First-principles data

r2SCAN+rVV10 run on amorphous InGaZnO4 with 6.9 OH per nm², C atom (bonded to 3 H and Al; one of 2 alike) of intact adsorbed AlMe2(OiPr), coverage 0.86 per nm² (remark: one small patch, and a learned potential made the glass; the surface is metastable, as it has a lower form; a bond of the surface opens) finished: shortest C–H bond = 1.09 angstrom, largest bonded C–H distance = 1.10 angstrom, length of the C–Al bond = 1.97 angstrom, vertical distance above the highest heavy atom of the adsorbate-free surface = 2.3 angstrom
r2SCAN+rVV10 run on clean β-Ga2O3(010) surface, C atom (in C2H6N; bonded to 3 H and N; one of 2 alike) of the adsorbed product of the step SiMe3(NMe2) → SiMe3* + NMe2*, at a coverage of 0.73/nm² (remark: the surface is metastable, as it has a lower form; the product may have lower forms) finished: shortest C–H bond = 1.09 angstrom, largest bonded C–H distance = 1.10 angstrom, length of the C–N bond = 1.49 angstrom, vertical distance above the highest heavy atom of the adsorbate-free surface = 2.1 angstrom
r2SCAN+rVV10 run on bare RuAl(110), C atom (in C6H15O3Si; bonded to 3 H and C; one of 3 alike) of reacted Si(OEt)4 (split into C6H15O3Si (on Al and Ru) and C2H5O (on Al and Ru)), coverage 1.00 per nm² (remark: other products may be lower) finished: shortest C–H bond = 1.09 angstrom, largest bonded C–H distance = 1.11 angstrom, C-C bond distance = 1.51 angstrom, vertical distance above the highest heavy atom of the adsorbate-free surface = 3.3 angstrom
r2SCAN+rVV10 run on clean α-Al2O3(0001), C atom (bonded to 2 H, C and Zn, and to Al of the surface; C-C 1.54 Å, C-Zn 2.18 Å, C-surface Al 2.13 Å) of intact adsorbed ZnEt2, at a coverage of 0.73/nm² (remark: at best metastable, as a reacted form is lower) finished: shortest C–H bond = 1.10 angstrom, largest bonded C–H distance = 1.11 angstrom, vertical distance above the highest heavy atom of the adsorbate-free surface = 2.5 angstrom
r2SCAN+rVV10 run on amorphous SiO2 with a surface OH density of 4.1 nm⁻², C atom (in a molecule with no bond to the surface; bonded to 3 H and N; one of 8 alike) of intact adsorbed Mo(NMe2)4, at a coverage of 0.69/nm² (remark: one small patch, and a learned potential made the glass; the surface is metastable, as it has a lower form; at best metastable, as a reacted form is lower) finished: shortest C–H bond = 1.09 angstrom, largest bonded C–H distance = 1.10 angstrom, length of the C–N bond = 1.47 angstrom, vertical distance above the highest heavy atom of the adsorbate-free surface = 0.3 angstrom
r2SCAN+rVV10 run on bare TiN(100) surface, C atom (bonded to 3 H and Si; one of 3 alike) of intact adsorbed SiMe3Cl, at a coverage of 0.86/nm² (remark: at best metastable, as a reacted form is lower) finished: shortest C–H bond = 1.09 angstrom, largest bonded C–H distance = 1.10 angstrom, length of the C–Si bond = 1.86 angstrom, vertical distance above the highest heavy atom of the adsorbate-free surface = 2.9 angstrom
r2SCAN+rVV10 run on OH/H-terminated Si(100)-(2×1) (one of each per dimer, all OH on the same side of the dimer row), C atom (in C6H19N3Sn; bonded to 3 H and N; one of 6 alike) of reacted Sn(NMe2)4 (split into C6H19N3Sn (with H from the slab, on Si) and C2H6N (on Si)), at a coverage of 0.85/nm² (remark: other products may be lower) finished: shortest C–H bond = 1.09 angstrom, largest bonded C–H distance = 1.10 angstrom, length of the C–N bond = 1.44 angstrom, vertical distance above the highest heavy atom of the adsorbate-free surface = 2.0 angstrom
r2SCAN+rVV10 run on adsorbate-free Ru (0001) facet, C atom (in C2H6Si; bonded to 3 H and Si, and to Ru of the surface) of the adsorbed product of the step SiMe3* → SiMe2* + Me* (earlier: SiMe3(NMe2) dissociates at its bond to NMe2), at a coverage of 0.99/nm² (remark: the product may have lower forms) finished: shortest C–H bond = 1.09 angstrom, largest bonded C–H distance = 1.12 angstrom, length of the C–Si bond = 1.93 angstrom, C–Ru bond length to the surface = 2.56 angstrom, vertical distance above the highest heavy atom of the adsorbate-free surface = 2.6 angstrom